DFT results

Within r²SCAN+rVV10, orthorhombic BiNb3SbTe5 (131) (No. 42) (remark: may be polar) is found to have a specific surface energy of 1.1 J/m^2.
Within r2SCAN meta-GGA, Ti3Sn11O7 (P1) is found to have a formation energy per atom of -1.5 eV atom⁻¹.
Within r2SCAN meta-GGA, rhombohedral Na2Pt3P (No. 166) is found to have a compression modulus of 134 GPa.
Within r2SCAN meta-GGA, orthorhombic NbZn2Ga (001) (No. 63) is found to have a specific surface energy of 1.4 J/m^2.